Computed values

| Compound | Space group | System | Method | Calculated electronic band gap [eV] |
|---|---|---|---|---|
| Sc5CO5 | C2/m | (100) slab, 14.2 Å thin film | AM05 | 0.0 |
| HfZr2NbN4 | R-3m | (11-20) surface, 4.8 Å film | HSE | 0.0 |